Within transition-state theory on ωB97M-V//PBE0-D3(BJ) with Lindemann falloff, the gas-phase reaction Al(dmap)I2 → Al(CH3)I2 + CH3N(CH3)CH2CHO (dmap: 1-dimethylamino-2-propoxide) (remark: this method missed its lab check on main-group rates; the saddle lies below the separated products) is found to have a log10 of the rate constant in s⁻¹ at 300 °C in 100 Pa of N2 of -12.5.
HNMe2 adsorbed on bare Pd(111) (coverage 0.95 per nm², intact) was studied in vdW-DF2 (remark: the same calculation in r2SCAN+rVV10 missed its lab check), where its E_ad (negative values indicate attraction to the surface) equals -0.99 eV.
A substitutional Ni impurity at the Zr site in m-zirconia was studied in HSE06 (remark: this method missed its lab check on levels), where its FWHM at room temperature of the luminescence from electron capture by a centre of charge -1 equals 0.74 eV.
interstitial F at the metastable form of the coincidence interface of RuAl(110) with O-terminated α-quartz SiO2(0001) (one solute atom per 1.26 nm², matched at 10:6 surface cells, rotated by 0°, SiO2 strained by 1.1% and -1%) was studied in PBEsol (remark: the same calculation in r2SCAN missed its lab check; an idealized interface, with no sites tried inside the SiO2; the partner has distorted; the clean interface may be only metastable; the interface was relaxed in a higher electronic state; the conductor would break within itself first; the fracture surfaces are metastable; the bare oxygen-rich face may have a lower form), where its Rice-Wang ΔW_sep per solute, solute retained on the cleaved RuAl surface (< 0 embrittling) equals -0.77 eV.
An O atom (bonded to 1 Ga and 2 Zn; to 1 Ga and 3 Zn without the defect; 2.83 Å from the defect) at interstitial H (charge -1; as H on metal; nearest metals Ga at 1.6 Å, Zn at 1.8 Å, Zn at 2.9 Å, Ga at 3.1 Å and Zn at 3.5 Å) in amorphous InGaZnO4 was studied in HSE06 on r²SCAN geometries (remark: such values missed their lab check; a learned potential made the glass; usually not the lowest form at this charge; includes a lasting rearrangement of the glass), where its C_Q(¹⁷O) equals 5.01 MHz.
A random distribution of vanadium vacancies in hexagonal vanadium disilicide (P6_222) (defect-to-lattice-site ratio 5.8:100, corresponding to 17% of the vanadium positions) was studied in PBEsol, where its typical nearest-neighbor distance d(V–V) equals 3.06 Å, its typical shortest V–Si distance for each V atom equals 2.47 Å and its typical nearest-neighbor distance d(Si–Si) equals 2.46 Å.
Al(CH3)Br2 adsorbed on the Al/Sc-terminated Al3Sc(111) surface was studied in r²SCAN+rVV10//rev-vdW-DF2 (remark: the same calculation in rev-vdW-DF2 missed its lab check on binding energies; some starts fell apart, so it may be short-lived), where its adsorption Gibbs free energy ΔG_ads(T, p) at T = 200 °C and p = 10 Pa, harmonic approximation equals -0.67 eV, its adsorption Gibbs free energy ΔG_ads(T, p) at T = 300 °C and p = 10 Pa, harmonic approximation equals -0.41 eV and its adsorption Gibbs free energy ΔG_ads(T, p) at T = 400 °C and p = 10 Pa, harmonic approximation equals -0.16 eV.
HfRhSn (P-62c) (r2SCAN structure) was studied in HSE06 + Boltzmann transport with a constant mean free path (remark: the same calculation in r2SCAN missed its lab check; so anisotropic that a polycrystal's value can lie far from the mean), where its Hall carrier concentration n_H at 295 K (from the magnitude of the mean R_H) equals 0.452 ×10²² cm⁻³ and its Hall mobility at 295 K normalized to a 1 nm mean free path equals 3.65 cm²/Vs.
An In atom (bonded to 6 O; 3.19 Å from the defect) at interstitial H (charge -1; as a hydroxyl; nearest metals In at 2.6 Å, In at 2.6 Å, In at 3.2 Å, Ga at 3.2 Å and In at 3.3 Å) in indium gallium oxide (amorphous, 3 In per 1 Ga) was studied in r2SCAN (remark: not checked against measurements; a learned potential made the glass; it may ionize in a larger cell; metals trap two of the electrons, and in HSE06 such forms are almost never as stable as charge +1; without the cell's charged background, about 0.2 eV higher per unit of positive charge; with the core hole its sign may differ), where its initial-state indium 1s core-electron binding energy minus its mean value in the film without defects equals 0.42 eV and its change in the atom's initial-state In 1s binding energy on introducing the defect equals -0.01 eV.
The band of the rock of CH3 bonded to N (mixed with the antisymmetric N-C stretch of CH3 bonded to N; the 4th highest in wavenumber of 4 such; one mode per cell) at the reacting site before the step O-H* + O-SiMe2(NMe2)* → (O)2SiMe2* + HNMe2 (earlier: SiMe2(NMe2)2 binds at O-H and loses NMe2 as HNMe2) on a-SiO2 (4.1 OH/nm²) (cell area 1.5 nm²) was studied in r²SCAN+rVV10 (remark: such values missed their lab check in r2SCAN+rVV10; one small patch, and a learned potential made the glass), where its wave number (harmonic) equals 1072 cm-1.
a free-standing (110) slab of monoclinic (P21/c) Hf0.5Zr0.5O2 with 8 cation layers (alternately stacked Hf and Zr planes, NH replacing O at a coverage of 3 per 38 Å² cell on each face) was studied in r²SCAN+rVV10 (remark: not checked against measurements; sensitive to the arrangement of H; the k-mesh can miss a band edge), where its VBM depth below the mean vacuum level of the two faces equals 5.08 eV, its electron affinity averaged over both surfaces equals 1.38 eV and its calculated E_g (counting any surface states) equals 3.71 eV.
The O atom (of those within 4 Å) whose 1s level changes most at interstitial H (charge -1) in indium gallium oxide (amorphous, 1 In per 1 Ga) was studied in r²SCAN ΔSCF (remark: not checked against measurements; a learned potential made the glass; some sites include a lasting rearrangement of the glass; most sites probably have a lower form), where its 1σ scatter in ΔE_B(O 1s) over 16 sites equals 0.39 eV.
a C dangling bond (backed by three Si, a C adatom over a second-layer C) with added F near the interface of SiO2 on the polar faces of 4H-SiC (a-SiO2, 0.4 Å from interface 1 with the Si-terminated (0001) face of 4H-SiC) was studied in HISS (remark: one site in one model; shallow levels aren't counted; a lower structure may be missing), where its q (stable for all E_F in the 4H-SiC gap) equals 0.00 e.
Within r2SCAN, an O atom (bonded to 1 In and 2 Zn; 3.97 Å from the defect) at an O vacancy holding one H (charge +1; as H on metal; the missing O was bonded to 1 In, 1 Ga and 1 Zn; nearest metals Ga at 1.6 Å, Zn at 2.0 Å, In at 2.4 Å, Zn at 3.5 Å and Zn at 3.7 Å) in amorphous In-Ga-Zn-O (In:Ga:Zn = 2:1:2) (remark: such values missed their lab check; a learned potential made the glass) is found to have a C_Q(¹⁷O) of 4.06 MHz and a quadrupolar asymmetry of 0.67.
gaseous SnH2Et (name: ethyldihydridotin) was studied in ωB97M-V//ωB97X-D3(BJ), where its cation relaxation energy (E_relaxed − E_neutral geometry) equals -0.80 eV and its anion energy change on optimisation from the neutral molecule's geometry equals -0.55 eV.
Within RPBE, nickel grain boundary diffusion in fcc silver at the Σ9 (221)[1-10] symmetric tilt GB (remark: the same calculation in r2SCAN missed its lab check) is found to have a relative stability of substitutional Ni (energy above the lowest-energy Ni state there) of 0.00 eV and a ΔE of the Ni interstitial or interstitialcy vs. the most stable Ni configuration there of 0.18 eV.